{"compound": "nitrogen on the silicon site near the SiO2/silicon(001) interface", "system": "2.9 Å into the Si from interface 2, at a site bonded to 4 Si", "method": "TASK", "remark": "one site in one model; one charge is only metastable; the same calculation in HSE06 missed its lab check", "transition level above valence band of Si (+1/0) [eV]": -0.09}
{"compound": "silicon vacancy near the interface of HfO2/SiO2 on the (110) surface of Si", "system": "0.6 Å into the Si from interface 4, the lower (110) face of Si against SiO2, at a site bonded to 1 O + 3 Si", "method": "DFT-HSE06", "remark": "one site in one model; one charge is only metastable; the defect moves or rebonds away from this site; includes a wider rearrangement of the stack; this method missed its lab check", "transition level above valence band of Si (0/-1) [eV]": 1.86, "transition level below conduction band of Si (0/-1) [eV]": -0.73, "transition level above valence band of amorphous HfO2 (0/-1) [eV]": 4.44, "transition level below conduction band of amorphous HfO2 (0/-1) [eV]": 1.11, "transition level above valence band of amorphous SiO2 (0/-1) [eV]": 5.45, "transition level below conduction band of amorphous SiO2 (0/-1) [eV]": 2.02}